First-principles data

the conversion of surface-bound HCHO to surface-bound HCO and one H adatom on Rh(111) with acac preadsorbed at an areal density of 1.9 nm⁻² (1.57 nm² cell, acac: acetylacetonate) was studied in optB88-vdW//rev-vdW-DF2 (remark: the same calculation in rev-vdW-DF2 missed its lab check on clean surfaces' barriers), where its transition-state energy relative to the adsorbed reactant equals 0.22 eV and its transition-state energy relative to the separately adsorbed products equals 0.51 eV.
a single Zr adatom at a square-microfacet (A-type) step on the Ni(111) surface was studied in transition-state theory on RPBE (remark: the same calculation in r2SCAN+rVV10 missed its lab check on barriers; the prefactor is assumed, and may be tenfold off; only a scale, as the barrier is under 3 kT), where its per-path rate constant for interlayer exchange down the step at 400 °C equals 1.9e+11 s⁻¹.
Ti_1 on clean InAs(110) was studied in r2SCAN+rVV10 (remark: this method missed its lab check on metal adatoms; functionals disagree on its spin; one such structure, met by chance), where its E$_{ads}$ (free-atom reference) after it has entered or rearranged the surface equals -3.966 eV.
Within DFT-HSE06, Ti at the Mg position next to a missing O atom in MgO (charge +1, spin 1/2, about C2v symmetry, nucleus: O with 1 Ti at 2.01 Å and 5 Mg at 2.14 to 2.22 Å, 2.01 Å from the atom with the most spin, mean of 2 alike) is found to have a principal component of A(¹⁷O) with the smallest absolute value of 2.34 MHz, a ¹⁷O principal hyperfine coupling constant (middle by magnitude) of 3.45 MHz, a ¹⁷O HFC principal value A$_{ii}$ (greatest in magnitude) of 3.85 MHz and a core contribution to the ¹⁷O Fermi contact term of -1.78 MHz.
The band of the Hf-O stretch of OH bonded to Hf (mixed with the bend of OH bonded to Hf; the 2nd highest in wavenumber of 3 such; one mode per cell) at the reacting site before the step Hf-O-H* + SiH(NMe2)3 → Hf-O-SiH(NMe2)2* + HNMe2 (earlier: HfCl4 binds at O-H and loses Cl as HCl, then H2O replaces the grafted group's Cl with OH, releasing HCl (three times)) on (101)-oriented alpha-cristobalite SiO$_{2}$ with 4.9 Q3 Si-OH surface sites per nm² (cell area 1.6 nm²) was studied in r2SCAN+rVV10, where its mean bond distance of the stretching bonds equals 1.987 angstrom and its Cartesian interatomic force constant along the bond equals 17.2 eV/Å².
A Zn atom (bonded to 4 O; to 5 O without the defect; 2.41 Å from the defect) at an O vacancy with one H 2.1 Å away (charge -1; as H on metal; the missing O was bonded to 3 In and 1 Zn; the metals nearest to the vacant site are In at 1.6 Å, In at 1.8 Å, Zn at 2.4 Å, In at 2.8 Å and In at 3.5 Å) in amorphous In-Ga-Zn-O (In:Ga:Zn = 10:1:1) was studied in DFT-r2SCAN (remark: such values missed their lab check; a learned potential made the glass; it may ionize in a larger cell; metals trap two of the electrons, and in HSE06 such forms are almost never as stable as charge +1), where its nuclear quadrupole coupling constant C_Q of ⁶⁷Zn equals 24.9 MHz and its asymmetry parameter of the nuclear quadrupole interaction equals 0.42.
Ta-doped Ru(0001)/bilayer graphene coincidence interface (one solute atom per 0.82 nm², matched at 13:16 surface cells, rotated by 13.9°, graphene strained by -1% and -1%) was studied in rev-vdW-DF2 (remark: the same calculation in r2SCAN missed its lab check; an idealized interface, with no sites tried inside the graphene), where its Rice-Wang strengthening energy per solute atom (positive = strengthening, negative = embrittling), solute remaining on the Ru surface equals 0.17 eV.
the reaction [Cu(H$_{2}$O)$_{6}$]²⁺ + C$_{6}$H$_{18}$N$_{4}$ ⇌ [Cu(C$_{6}$H$_{18}$N$_{4}$)(H$_{2}$O)]²⁺ + 5 H$_{2}$O in aqueous solution (ligand, in any protonation state: triethylenetetramine) was studied in ωB97M-V/SMD//B3LYP-D4 with 12 explicit outer waters (remark: this method missed its lab check; the method's mean absolute error on like measurements is 2.5 log units), where its binding constant expressed as log10 K at 25 °C equals 26.3 and its Δ$_{r}$G⦵(25 °C) equals -150.0 kJ mol⁻¹.
Within DFT-r2SCAN, an O atom (bonded to 1 Ga and 2 Zn; to 2 Ga and 2 Zn without the defect; 3.31 Å from the defect) at interstitial H (charge -1; as a hydroxyl; nearest metals Zn at 2.5 Å, Ga at 2.5 Å, Ga at 2.6 Å, Ga at 2.6 Å and Ga at 2.8 Å) in amorphous Ga-Zn mixed oxide with a molar Ga-to-Zn ratio of 5:1 (remark: such values missed their lab check; a learned potential made the glass; metals trap two of the electrons) is found to have a ¹⁷O quadrupole coupling C_Q (eQV_zz/h) of -3.34 MHz and an asymmetry parameter of the nuclear quadrupole interaction of 0.39.
Sb substituting for As at the As-core Lomer edge dislocation in GaAs [F$\bar{4}$3m, #216] (Burgers vector 1/2⟨110⟩, line along ⟨110⟩, glide plane (001), core structure: 5/7 ring, one defect per 16.0 Å of line) was studied in DFT-r2SCAN (remark: the crystal between the cell's cores is strongly sheared), where its distance between Sb and its closest neighboring atom at the core, charge 0 equals 2.63 angstrom, its Loewdin partial charge of the antimony atom at the dislocation core, for overall defect charge 0 equals 0.22 e, its core-centre distance of the minimum-energy site, charge 0 equals 4.8 angstrom and its percentage excess in Voronoi volume, in the pristine core, at its preferred site in charge state 0 equals 9.0 %.
Within LAK + defect scattering theory, the Cl interstitial next to a missing Si atom in CaSi$_{2}$ [R$\bar{3}$m, #166] (V_Si on 6c, nearest neighbor of the site Si at 2.38 Å) (remark: not checked against measurements) is found to have a direction-averaged residual resistivity per atomic percent in the dilute limit of 147 μΩ cm per at.%.
Within optB86b-vdW on r2SCAN geometries, Ru solute in ScAl [Pm$\bar{3}$m, #221] (chemical potentials bounded by the elemental phases or spontaneous vacancy formation, competing compounds not considered) (remark: the same calculation in r2SCAN missed its lab check; may not be converged with the cell's size; this route is in doubt) is found to have a Q (V_Sc mechanism, equilibrium, Sc-rich, from the most stable site) of 4.52 eV and an activation energy for Sc-vacancy-mediated diffusion at equilibrium under Al-rich conditions, referenced to the most stable site of 1.66 eV.